{"compound": "GaAl2N3", "space_group": "P4/nmm, no. 129", "system": "neutral interstitial N, 48-atom cell", "method": "HSE06", "calculated ε(lowest unoccupied) − ε(highest occupied) [eV]": 0.000}
{"compound": "8H-carborundum", "space_group": "P6_3mc, no. 186", "system": "Br-for-C substitution (site 3 of 4), 12.5% Br", "method": "MS2", "calculated ε(lowest unoccupied) − ε(highest occupied) [eV]": 0.000}
{"compound": "Si8CGe7", "space_group": "Cm, no. 8", "method": "HSE06", "calculated ε(lowest unoccupied) − ε(highest occupied) [eV]": 0.139}
{"compound": "Ga5AlAs3Sb3", "space_group": "Cm, no. 8", "system": "Se-for-As substitution (site 3 of 3), 1 in 9", "method": "PBEsol", "calculated ε(lowest unoccupied) − ε(highest occupied) [eV]": 0.000}
{"compound": "Hf2Sn2S7Se", "space_group": "Pm, no. 6", "system": "neutral S vacancy defect (site 7 of 7), 24-atom cell", "method": "r2SCAN+D3(BJ)", "calculated ε(lowest unoccupied) − ε(highest occupied) [eV]": 0.000}
{"compound": "Cu3Nb2O8", "space_group": "P-1, no. 2", "system": "Cl-for-O substitution (site 3 of 4), 12.5% Cl", "method": "HISS", "remark": "not the ground state", "calculated ε(lowest unoccupied) − ε(highest occupied) [eV]": 1.583, "total magnetic moment per cell [μB]": 2, "maximum local spin moment [μB]": 0.808}
{"compound": "Mg2AlBiO6", "space_group": "R3", "system": "neutral O vacancy (site 2 of 2), 40-atom cell", "method": "HSE06", "calculated ε(lowest unoccupied) − ε(highest occupied) [eV]": 2.110}
{"compound": "WSnS4", "space_group": "P-3m1", "system": "Se substituting for S (site 3 of 4), 1 in 24", "method": "PBEsol", "calculated ε(lowest unoccupied) − ε(highest occupied) [eV]": 0.000}